Relaxed structures from a DFT study of Cu substituting for Ni at the Σ5 (210)[001] symmetric tilt grain boundary in fluorite NiSi2

They can include metastable forms and reference structures, such as a clean host or a free molecule. Learned potentials proposed many of the starting structures, and made any amorphous part.

A periodic cell (CuNi83Si168), relaxed in r2SCAN with the first 42 atoms held:
252
Lattice="10.7722 0 0 5.3861 12.0437 0 0 0 25.7388" pbc="T T T"
Si 12.147 4.046 0.102
Si 4.014 4.057 0.12
Ni 2.696 5.966 0.09
Si 9.455 10.068 0.102
Si 12.093 10.079 0.12
Ni 10.775 11.988 0.09
Si 9.263 4.115 0.163
Si 6.57 10.136 0.163
Si 6.797 3.93 0.279
Si 14.876 9.952 0.279
Ni 10.621 0.058 0.409
Ni 7.928 6.08 0.409
Si 1.195 1.73 1.262
Si 4.316 1.717 1.298
Si 9.155 1.817 1.287
Si 12.395 7.739 1.298
Si 6.462 7.84 1.287
Si 9.274 7.751 1.262
Ni 6.696 1.787 1.36
Ni 4.003 7.809 1.36
Ni 10.716 3.628 1.915
Ni 8.023 9.65 1.915
Ni 5.268 3.761 1.99
Ni 13.347 9.783 1.99
Si 3.988 5.501 23.761
Si 6.817 5.533 23.784
Si 9.336 5.643 23.813
Si 12.13 5.596 23.805
Si 12.068 11.523 23.761
Si 9.437 11.618 23.805
Si 14.896 11.555 23.784
Si 6.643 11.665 23.813
Ni 5.478 3.757 24.126
Ni 10.667 3.772 24.136
Ni 7.974 9.794 24.136
Ni 13.557 9.779 24.126
Si 9.615 1.795 24.716
Si 6.922 7.817 24.716
Si 6.573 1.77 24.83
Si 3.88 7.792 24.83
Si 2.765 2.062 25.245
Si 10.844 8.084 25.245
Si 12.137 5.445 2.304
Si 3.982 5.641 2.289
Si 9.444 11.467 2.304
Si 12.061 11.662 2.289
Si 6.718 5.474 2.422
Si 9.37 5.472 2.357
Si 6.677 11.494 2.357
Si 14.797 11.495 2.422
Ni 2.698 1.209 3.012
Ni 10.777 7.231 3.012
Ni 8.149 1.218 3.22
Ni 5.456 7.239 3.22
Si 6.713 2.993 3.596
Si 12.111 3.009 3.645
Si 9.418 9.03 3.645
Si 14.792 9.015 3.596
Si 4.006 3.029 3.689
Si 9.449 3.017 3.733
Si 6.756 9.039 3.733
Si 12.085 9.051 3.689
Ni 2.653 4.867 4.141
Ni 10.732 10.889 4.141
Ni 8.099 4.84 4.196
Ni 5.405 10.862 4.196
Si 1.38 0.587 4.831
Si 4.02 0.607 4.828
Si 9.46 6.609 4.832
Si 12.1 6.629 4.829
Si 6.723 0.58 4.872
Si 9.459 0.577 4.901
Si 4.031 6.602 4.872
Si 6.766 6.599 4.901
Ni 5.373 2.383 5.481
Ni 10.83 2.381 5.497
Ni 8.138 8.402 5.498
Ni 13.452 8.405 5.482
Si 4.022 4.217 5.982
Si 6.738 4.185 5.992
Si 9.448 4.2 6.005
Si 12.144 4.223 5.995
Si 6.755 10.221 6.004
Si 9.451 10.245 5.996
Si 12.101 10.239 5.982
Si 14.817 10.207 5.992
Ni 10.789 5.991 6.636
Ni 8.095 12.012 6.634
Ni 5.382 5.963 6.668
Ni 13.46 11.985 6.668
Si 9.438 1.731 7.242
Si 6.746 7.754 7.244
Si 1.373 1.754 7.264
Si 4.054 1.767 7.284
Si 6.729 1.751 7.272
Si 4.038 7.772 7.273
Si 9.452 7.777 7.265
Si 12.135 7.789 7.286
Ni 2.704 3.599 7.767
Ni 8.102 3.568 7.753
Ni 5.41 9.589 7.752
Ni 10.783 9.621 7.767
Si 9.447 5.359 8.422
Si 12.123 5.375 8.434
Si 6.755 11.38 8.423
Si 9.427 11.398 8.432
Si 4.07 5.345 8.494
Si 6.729 5.32 8.461
Si 14.808 11.341 8.459
Si 12.148 11.367 8.495
Ni 10.777 1.094 9.026
Ni 8.084 7.117 9.028
Ni 5.394 1.116 9.073
Ni 13.477 7.138 9.075
Si 9.452 2.918 9.534
Si 1.332 2.963 9.549
Si 6.761 8.945 9.536
Si 6.764 2.931 9.628
Si 4.033 2.971 9.634
Si 4.077 8.953 9.632
Si 9.412 8.987 9.55
Si 12.115 8.992 9.632
Ni 10.779 4.751 10.234
Ni 8.086 10.776 10.235
Ni 5.421 4.71 10.259
Ni 13.502 10.73 10.259
Si 6.716 0.418 10.928
Si 9.511 0.376 10.933
Si 1.262 0.489 10.91
Si 4.084 0.524 10.887
Si 4.029 6.447 10.928
Si 6.821 6.396 10.941
Si 9.345 6.512 10.905
Si 12.164 6.543 10.887
Ni 10.678 8.29 11.249
Ni 8.172 2.238 11.252
Ni 2.595 2.269 11.253
Ni 5.49 8.269 11.259
Si 9.212 4.217 11.81
Si 6.54 10.246 11.839
Si 12.272 4.253 11.957
Si 9.583 10.279 11.954
Si 5.306 3.956 12.367
Si 13.392 9.982 12.37
Ni 5.387 0.058 12.955
Si 9.586 1.901 13.014
Si 4.066 1.964 12.981
Si 6.705 1.977 12.965
Ni 13.463 6.08 12.951
Si 6.896 7.937 13.022
Si 4.015 8.002 12.963
Si 12.145 7.995 12.975
Si 1.275 2.092 13.143
Si 9.355 8.124 13.132
Ni 8.221 5.962 13.226
Ni 5.541 11.984 13.255
Si 9.697 4.202 14.1
Si 6.88 4.298 14.117
Si 7.017 10.226 14.143
Si 14.966 10.317 14.121
Ni 12.144 4.236 14.232
Si 3.764 4.308 14.162
Ni 9.468 10.261 14.223
Si 11.843 10.329 14.163
Ni 2.816 2.259 14.846
Ni 8.147 2.409 14.775
Ni 5.448 8.424 14.778
Ni 10.888 8.277 14.852
Si 12.229 6.437 15.112
Si 4.104 0.381 15.152
Si 9.486 0.549 15.215
Si 6.72 0.585 15.168
Si 4.039 6.607 15.173
Si 6.78 6.575 15.217
Si 9.405 6.59 15.249
Si 1.361 0.541 15.278
Ni 5.38 4.814 15.874
Ni 13.461 10.84 15.875
Cu 10.728 4.806 16.08
Ni 8.011 10.827 16.084
Si 1.404 2.982 16.473
Si 6.739 3.017 16.51
Si 4.053 9.044 16.511
Si 9.447 9.055 16.466
Si 4.078 2.993 16.555
Si 9.384 2.971 16.613
Si 6.711 9.03 16.602
Si 12.15 9.02 16.555
Ni 5.429 1.157 17.006
Ni 13.512 7.186 17.006
Ni 10.756 1.173 17.066
Ni 8.059 7.2 17.057
Si 4.065 5.416 17.697
Si 6.692 5.433 17.702
Si 12.139 11.439 17.696
Si 9.435 11.467 17.74
Si 14.777 11.454 17.703
Si 9.372 5.453 17.795
Si 12.165 5.463 17.78
Si 6.704 11.462 17.771
Ni 2.707 3.636 18.355
Ni 8.02 3.64 18.372
Ni 5.329 9.664 18.369
Ni 10.786 9.667 18.351
Si 1.341 1.83 18.873
Si 4.061 1.803 18.853
Si 6.705 1.797 18.869
Si 9.404 1.815 18.883
Si 4.014 7.824 18.87
Si 6.711 7.842 18.874
Si 12.137 7.839 18.857
Si 9.418 7.867 18.862
Ni 8.061 0.028 19.509
Ni 2.7 0.057 19.54
Ni 5.367 6.051 19.509
Ni 10.775 6.084 19.541
Si 6.705 4.266 20.14
Si 9.413 4.288 20.124
Si 6.719 10.312 20.118
Si 9.428 10.293 20.146
Si 14.786 10.287 20.139
Si 4.023 4.253 20.162
Si 12.119 4.268 20.153
Si 12.1 10.276 20.161
Ni 5.373 2.421 20.642
Ni 10.747 2.451 20.628
Ni 13.453 8.444 20.644
Ni 8.053 8.475 20.625
Si 6.727 0.643 21.308
Si 1.351 0.7 21.334
Si 9.401 0.66 21.299
Si 4.034 6.666 21.308
Si 6.709 6.684 21.297
Si 9.427 6.724 21.335
Si 4.008 0.675 21.37
Si 12.086 6.7 21.372
Ni 2.677 4.903 21.95
Ni 8.073 4.926 21.903
Ni 5.381 10.949 21.901
Ni 10.757 10.925 21.95
Si 6.744 3.057 22.426
Si 9.396 3.097 22.412
Si 6.704 9.12 22.409
Si 14.824 9.08 22.426
Si 4.042 3.05 22.51
Si 12.079 3.086 22.51
Si 9.385 9.109 22.507
Si 12.12 9.073 22.511
Ni 2.655 1.31 23.136
Ni 8.07 1.268 23.111
Ni 5.377 7.29 23.11
Ni 10.733 7.332 23.136

A slab (CuNi83Si168), relaxed in r2SCAN with the first 42 atoms held:
252
Lattice="10.7722 0 0 5.3861 12.0437 0 0 0 38.74" pbc="T T F"
Si 4.012 5.509 17.195
Si 6.872 5.541 17.186
Si 9.374 5.605 17.165
Si 12.158 5.59 17.237
Si 12.091 11.531 17.195
Si 6.681 11.626 17.165
Si 9.465 11.612 17.237
Si 14.951 11.562 17.186
Ni 5.518 3.776 17.561
Ni 10.69 3.77 17.592
Ni 7.997 9.792 17.592
Ni 13.597 9.798 17.561
Si 9.658 1.778 18.172
Si 6.965 7.8 18.172
Si 6.601 1.78 18.279
Si 3.908 7.803 18.279
Si 2.777 2.06 18.673
Si 10.856 8.082 18.673
Si 12.164 4.05 19.293
Si 4.039 4.059 19.288
Ni 2.717 5.968 19.281
Si 9.471 10.072 19.293
Si 12.118 10.081 19.288
Ni 10.796 11.989 19.281
Si 9.286 4.133 19.361
Si 6.593 10.155 19.361
Si 6.804 3.947 19.474
Si 14.883 9.969 19.474
Ni 10.624 0.05 19.753
Ni 7.931 6.073 19.753
Si 1.223 1.742 20.458
Si 4.324 1.721 20.476
Ni 6.716 1.801 20.549
Si 9.167 1.834 20.487
Si 12.403 7.743 20.476
Ni 4.023 7.823 20.549
Si 9.302 7.764 20.458
Si 6.474 7.856 20.487
Ni 10.736 3.636 21.116
Ni 8.043 9.658 21.116
Ni 5.267 3.76 21.173
Ni 13.346 9.782 21.173
Si 1.441 1.521 6.473
Si 6.702 7.765 6.479
Si 9.819 1.893 6.63
Si 9.072 8.156 6.792
Ni 8.068 6.053 7.125
Ni 5.473 11.841 7.134
Cu 11.629 3.577 7.455
Si 9.389 4.227 7.519
Si 7.046 10.07 7.47
Si 4.212 4.125 7.57
Si 6.681 4.204 7.562
Si 14.636 10.186 7.566
Ni 9.527 10.212 7.71
Si 12.136 10.236 7.655
Ni 2.857 2.294 8.151
Ni 8.083 2.359 8.161
Ni 10.91 8.32 8.208
Ni 5.262 8.359 8.167
Si 3.938 6.462 8.517
Si 4.125 0.406 8.575
Si 6.699 0.531 8.617
Si 9.425 0.511 8.746
Si 12.208 6.524 8.654
Si 1.413 0.564 8.799
Si 6.669 6.598 8.78
Si 9.506 6.594 8.771
Ni 10.802 4.796 9.409
Ni 5.412 4.811 9.512
Ni 8.047 10.808 9.502
Ni 13.443 10.86 9.534
Si 1.402 2.988 9.838
Si 4.072 2.991 9.923
Si 6.748 2.979 9.91
Si 9.44 3.003 9.913
Si 6.693 8.995 9.888
Si 9.475 9.05 9.868
Si 14.792 9.041 9.922
Si 12.16 8.99 9.957
Ni 5.392 1.172 10.511
Ni 13.515 7.198 10.549
Ni 10.78 1.208 10.563
Ni 8.101 7.231 10.552
Si 9.448 5.417 11.128
Si 12.155 5.427 11.121
Si 4.049 5.424 11.175
Si 6.761 5.44 11.185
Si 6.73 11.45 11.176
Si 9.451 11.444 11.154
Si 12.107 11.467 11.198
Si 14.828 11.462 11.189
Ni 8.095 3.615 11.744
Ni 2.704 3.619 11.768
Ni 5.396 9.64 11.754
Ni 10.801 9.638 11.79
Si 1.357 1.836 12.325
Si 4.059 1.809 12.29
Si 6.742 1.806 12.291
Si 9.443 1.824 12.33
Si 4.063 7.826 12.314
Si 6.747 7.846 12.318
Si 12.151 7.827 12.315
Si 9.435 7.858 12.32
Ni 10.795 6.055 12.931
Ni 2.718 0.043 12.959
Ni 8.087 0.042 12.982
Ni 5.397 6.053 12.978
Si 6.743 4.251 13.52
Si 9.453 4.26 13.513
Si 6.761 10.284 13.522
Si 14.813 10.274 13.526
Si 4.051 4.248 13.569
Si 12.132 4.253 13.562
Si 9.441 10.275 13.568
Si 12.135 10.269 13.585
Ni 5.406 2.425 14.07
Ni 10.778 2.45 14.105
Ni 13.491 8.446 14.091
Ni 8.079 8.47 14.101
Si 1.379 0.69 14.75
Si 9.426 0.667 14.749
Si 6.735 6.682 14.745
Si 9.457 6.708 14.738
Si 4.04 0.676 14.777
Si 6.752 0.651 14.757
Si 4.064 6.669 14.757
Si 12.116 6.692 14.766
Ni 8.1 4.903 15.273
Ni 5.402 10.926 15.274
Ni 2.701 4.898 15.364
Ni 10.778 10.921 15.371
Si 4.079 3.056 15.938
Si 6.771 3.057 15.854
Si 9.422 3.097 15.859
Si 4.081 9.077 15.862
Si 6.727 9.119 15.86
Si 12.158 9.079 15.945
Si 12.107 3.089 15.956
Si 9.411 9.108 15.955
Ni 10.768 7.326 16.548
Ni 2.689 1.305 16.555
Ni 8.093 1.274 16.568
Ni 5.404 7.294 16.566
Si 12.157 5.449 21.507
Si 4.002 5.648 21.487
Si 9.464 11.471 21.507
Si 12.081 11.669 21.487
Si 9.384 5.471 21.585
Si 6.691 11.494 21.585
Si 6.712 5.464 21.666
Si 14.791 11.486 21.666
Ni 2.716 1.216 22.196
Ni 10.795 7.237 22.196
Ni 8.157 1.229 22.425
Ni 5.464 7.251 22.425
Si 1.356 3.011 22.842
Si 6.722 3.005 22.782
Si 9.435 9.034 22.843
Si 14.801 9.027 22.782
Si 4.016 3.033 22.877
Si 9.463 3.027 22.934
Si 6.77 9.049 22.934
Si 12.095 9.055 22.877
Ni 8.105 4.832 23.442
Ni 2.672 4.868 23.364
Ni 5.411 10.854 23.442
Ni 10.752 10.889 23.364
Si 1.389 0.597 24.016
Si 4.038 0.621 24.006
Si 9.468 6.619 24.016
Si 12.117 6.642 24.006
Si 6.737 0.592 24.079
Si 9.473 0.592 24.11
Si 4.043 6.614 24.078
Si 6.78 6.614 24.109
Ni 5.387 2.395 24.643
Ni 13.466 8.417 24.643
Ni 10.851 2.39 24.691
Ni 8.157 8.412 24.691
Si 4.049 4.214 25.195
Si 6.74 4.182 25.232
Si 9.461 4.192 25.241
Si 12.161 4.22 25.221
Si 6.768 10.214 25.241
Si 9.467 10.242 25.221
Si 12.128 10.236 25.195
Si 14.818 10.204 25.232
Ni 10.803 6.005 25.789
Ni 8.11 12.027 25.79
Ni 5.393 5.98 25.869
Ni 13.472 12.001 25.869
Si 4.073 1.77 26.445
Si 12.152 7.792 26.445
Si 1.395 1.758 26.468
Si 6.737 1.777 26.458
Si 9.444 1.757 26.452
Si 4.044 7.799 26.458
Si 6.751 7.779 26.452
Si 9.474 7.78 26.468
Ni 2.746 3.578 27.003
Ni 8.096 3.552 27.009
Ni 5.403 9.574 27.009
Ni 10.826 9.6 27.003
Si 9.424 5.382 27.587
Si 12.163 5.388 27.581
Si 6.731 11.404 27.587
Si 9.47 11.409 27.581
Si 6.749 5.341 27.677
Si 4.069 5.364 27.678
Si 12.148 11.386 27.678
Si 14.828 11.363 27.678
Ni 10.785 1.122 28.191
Ni 5.409 1.16 28.22
Ni 8.092 7.144 28.191
Ni 13.488 7.182 28.22
Si 1.337 2.938 28.802
Si 9.416 8.959 28.802
Si 4.051 2.945 28.889
Si 9.452 2.914 28.853
Si 6.758 8.936 28.853
Si 12.131 8.967 28.889
Si 6.771 2.968 28.96
Si 4.078 8.99 28.96
Ni 10.788 4.753 29.221
Ni 8.095 10.775 29.221
Ni 5.402 4.744 29.411
Ni 13.481 10.765 29.411
Si 3.985 0.491 29.996
Si 6.826 0.531 30.021
Si 12.064 6.513 29.995
Si 4.133 6.553 30.021
Si 9.499 0.492 30.105
Si 6.806 6.514 30.105
Si 1.239 0.384 30.211
Si 9.318 6.406 30.211
Ni 2.582 2.255 30.549
Ni 10.661 8.277 30.549
Ni 8.193 2.325 30.626
Ni 5.5 8.346 30.627
Si 9.597 4.101 31.179
Si 12.043 4.116 31.161
Si 6.904 10.123 31.179
Si 9.35 10.137 31.161
Si 4.048 4.041 31.253
Si 12.127 10.063 31.254
Ni 2.701 5.904 31.626
Ni 10.78 11.926 31.626
Si 6.529 1.873 32.075
Si 3.835 7.895 32.074
Si 4.156 1.776 32.237
Si 12.235 7.798 32.237

A slab (CuNi83Si168), relaxed in r2SCAN with the first 42 atoms held:
252
Lattice="10.7722 0 0 5.3861 12.0437 0 0 0 38.74" pbc="T T F"
Si 4.012 5.509 17.195
Si 6.872 5.541 17.186
Si 9.374 5.605 17.165
Si 12.158 5.59 17.237
Si 12.091 11.531 17.195
Si 6.681 11.626 17.165
Si 9.465 11.612 17.237
Si 14.951 11.562 17.186
Ni 5.518 3.776 17.561
Ni 10.69 3.77 17.592
Ni 7.997 9.792 17.592
Ni 13.597 9.798 17.561
Si 9.658 1.778 18.172
Si 6.965 7.8 18.172
Si 6.601 1.78 18.279
Si 3.908 7.803 18.279
Si 2.777 2.06 18.673
Si 10.856 8.082 18.673
Si 12.164 4.05 19.293
Si 4.039 4.059 19.288
Ni 2.717 5.968 19.281
Si 9.471 10.072 19.293
Si 12.118 10.081 19.288
Ni 10.796 11.989 19.281
Si 9.286 4.133 19.361
Si 6.593 10.155 19.361
Si 6.804 3.947 19.474
Si 14.883 9.969 19.474
Ni 10.624 0.05 19.753
Ni 7.931 6.073 19.753
Si 1.223 1.742 20.458
Si 4.324 1.721 20.476
Ni 6.716 1.801 20.549
Si 9.167 1.834 20.487
Si 12.403 7.743 20.476
Ni 4.023 7.823 20.549
Si 9.302 7.764 20.458
Si 6.474 7.856 20.487
Ni 10.736 3.636 21.116
Ni 8.043 9.658 21.116
Ni 5.267 3.76 21.173
Ni 13.346 9.782 21.173
Si 9.484 7.723 6.403
Si 9.462 1.715 6.452
Si 7.152 7.984 6.687
Si 1.044 2.034 6.754
Ni 8.18 5.889 7.124
Cu 10.72 5.89 7.089
Ni 5.375 12.013 7.154
Si 9.513 3.919 7.473
Ni 8.868 9.563 7.486
Si 6.732 10.25 7.546
Si 4.216 4.168 7.581
Si 6.67 4.169 7.587
Si 12.29 10.159 7.579
Si 14.749 10.198 7.588
Ni 10.951 8.329 8.146
Ni 7.957 2.291 8.193
Ni 2.782 2.409 8.164
Ni 5.388 8.365 8.185
Si 6.61 0.423 8.518
Si 4.016 6.492 8.54
Si 4.092 0.559 8.645
Si 12.309 6.544 8.676
Si 9.357 0.549 8.785
Si 1.424 0.615 8.765
Si 6.745 6.539 8.763
Si 9.405 6.685 8.88
Ni 10.782 4.804 9.381
Ni 8.094 10.868 9.423
Ni 5.416 4.825 9.533
Ni 13.48 10.817 9.533
Si 9.46 9.06 9.766
Si 1.38 3.026 9.865
Si 4.068 2.993 9.923
Si 6.728 3.001 9.939
Si 9.428 2.984 9.874
Si 4.065 9.006 9.93
Si 12.161 8.985 9.929
Si 6.732 9.06 9.936
Ni 5.409 1.187 10.541
Ni 10.789 1.21 10.558
Ni 13.516 7.198 10.554
Ni 8.061 7.273 10.605
Si 9.451 5.438 11.122
Si 12.151 5.412 11.104
Si 6.748 11.451 11.143
Si 9.458 11.457 11.132
Si 4.055 5.432 11.189
Si 6.762 5.449 11.202
Si 12.113 11.459 11.175
Si 14.828 11.469 11.195
Ni 8.124 3.629 11.733
Ni 10.779 9.632 11.744
Ni 2.719 3.621 11.782
Ni 5.394 9.657 11.77
Si 1.361 1.84 12.316
Si 4.064 1.814 12.31
Si 6.756 1.82 12.298
Si 9.444 1.824 12.327
Si 4.067 7.834 12.317
Si 12.141 7.835 12.298
Si 9.437 7.864 12.339
Si 6.735 7.863 12.355
Ni 2.718 0.04 12.942
Ni 10.806 6.054 12.923
Ni 8.075 0.046 12.982
Ni 5.4 6.059 12.991
Si 6.753 4.254 13.517
Si 9.465 4.262 13.515
Si 6.763 10.291 13.527
Si 14.809 10.286 13.531
Si 4.052 4.251 13.582
Si 12.138 4.253 13.566
Si 9.438 10.273 13.552
Si 12.126 10.27 13.562
Ni 5.417 2.435 14.078
Ni 10.782 2.445 14.102
Ni 8.084 8.475 14.119
Ni 13.482 8.452 14.078
Si 1.381 0.687 14.746
Si 9.425 0.664 14.744
Si 9.462 6.708 14.734
Si 4.043 0.679 14.767
Si 6.751 0.654 14.761
Si 4.057 6.672 14.76
Si 6.739 6.687 14.756
Si 12.118 6.694 14.763
Ni 8.104 4.904 15.27
Ni 5.403 10.928 15.279
Ni 2.697 4.9 15.371
Ni 10.778 10.919 15.357
Si 4.08 3.06 15.94
Si 6.777 3.059 15.859
Si 9.425 3.097 15.857
Si 4.077 9.079 15.857
Si 6.727 9.121 15.865
Si 12.155 9.081 15.939
Si 12.106 3.087 15.956
Si 9.415 9.113 15.96
Ni 10.768 7.325 16.547
Ni 2.693 1.305 16.55
Ni 8.097 1.274 16.567
Ni 5.4 7.295 16.568
Si 12.157 5.449 21.507
Si 4.002 5.647 21.488
Si 9.463 11.471 21.508
Si 12.081 11.669 21.488
Si 9.383 5.471 21.585
Si 6.69 11.493 21.585
Si 6.712 5.463 21.666
Si 14.791 11.485 21.666
Ni 2.715 1.215 22.196
Ni 10.795 7.237 22.195
Ni 8.157 1.229 22.425
Ni 5.464 7.25 22.425
Si 1.355 3.011 22.843
Si 6.722 3.005 22.782
Si 9.435 9.033 22.843
Si 14.801 9.026 22.782
Si 4.016 3.033 22.876
Si 9.463 3.026 22.934
Si 6.77 9.048 22.934
Si 12.095 9.054 22.877
Ni 8.104 4.832 23.442
Ni 2.672 4.867 23.364
Ni 5.411 10.853 23.442
Ni 10.751 10.889 23.364
Si 1.388 0.596 24.016
Si 4.038 0.62 24.006
Si 9.468 6.618 24.016
Si 12.117 6.642 24.006
Si 6.737 0.591 24.079
Si 9.473 0.591 24.11
Si 4.043 6.613 24.079
Si 6.78 6.613 24.11
Ni 5.387 2.394 24.643
Ni 13.466 8.416 24.643
Ni 10.85 2.389 24.691
Ni 8.157 8.411 24.691
Si 4.048 4.213 25.195
Si 6.739 4.181 25.232
Si 9.46 4.191 25.241
Si 12.16 4.219 25.221
Si 6.767 10.213 25.241
Si 9.467 10.241 25.221
Si 12.127 10.235 25.195
Si 14.818 10.203 25.232
Ni 10.803 6.004 25.789
Ni 8.11 12.026 25.79
Ni 5.393 5.978 25.869
Ni 13.472 12 25.869
Si 4.072 1.769 26.445
Si 12.151 7.791 26.446
Si 1.395 1.757 26.468
Si 6.737 1.776 26.458
Si 9.443 1.756 26.452
Si 4.044 7.798 26.458
Si 6.75 7.778 26.452
Si 9.474 7.779 26.468
Ni 2.746 3.577 27.003
Ni 8.096 3.551 27.009
Ni 5.403 9.572 27.009
Ni 10.825 9.599 27.004
Si 9.423 5.381 27.587
Si 12.162 5.386 27.581
Si 6.731 11.403 27.587
Si 9.469 11.408 27.581
Si 6.748 5.339 27.678
Si 4.069 5.363 27.678
Si 12.148 11.384 27.678
Si 14.827 11.361 27.678
Ni 10.784 1.12 28.191
Ni 5.409 1.159 28.22
Ni 8.091 7.142 28.191
Ni 13.488 7.181 28.22
Si 1.337 2.936 28.802
Si 9.416 8.958 28.802
Si 4.051 2.943 28.889
Si 9.451 2.913 28.853
Si 6.758 8.934 28.853
Si 12.13 8.965 28.889
Si 6.77 2.967 28.96
Si 4.077 8.989 28.96
Ni 10.787 4.751 29.221
Ni 8.094 10.773 29.221
Ni 5.402 4.742 29.411
Ni 13.481 10.764 29.411
Si 3.985 0.49 29.996
Si 6.825 0.529 30.021
Si 12.064 6.512 29.996
Si 4.132 6.551 30.021
Si 9.498 0.49 30.105
Si 6.805 6.512 30.105
Si 1.238 0.382 30.211
Si 9.317 6.404 30.212
Ni 2.581 2.253 30.549
Ni 10.66 8.275 30.549
Ni 8.193 2.323 30.627
Ni 5.5 8.345 30.627
Si 9.596 4.1 31.179
Si 12.042 4.114 31.161
Si 6.903 10.121 31.179
Si 9.35 10.136 31.161
Si 4.048 4.039 31.254
Si 12.127 10.061 31.254
Ni 2.7 5.903 31.626
Ni 10.779 11.924 31.626
Si 6.528 1.871 32.075
Si 3.835 7.893 32.075
Si 4.155 1.774 32.237
Si 12.235 7.796 32.237
